[PBEsol] aluminum (space group Fm-3m), randomly distributed B interstitials, defect-to-lattice-site ratio 5.8:100: DOS at E_F = 0.39 states/(eV atom)
[PBEsol ΔSCF on HSE06 geometries] HfSiO4 on Si(001), Si atom (bonded to 3 Si at 2.35 to 2.39 Å; 0.0 Å from the defect's centre; 0.3 Å into the Si from the interface) at a Si dangling bond (backed by three Si) (charge -1; 0.3 Å into the Si from the interface) in a stack (remark: atoms' shifts narrowly missed their lab check; one small model of the interface; the frozen core made Si's shifts 12% too large in test molecules): ΔBE(Si 2p) vs. the interior mean of defect-free Si = -1.21 eV, initial-state Si 2p CLS vs. the mean line of the defect-free Si interior = -1.11 eV, core-hole relaxation contribution to the Si 2p photoelectron binding-energy shift, with zero at the mean line inside the defect-free silicon = -0.10 eV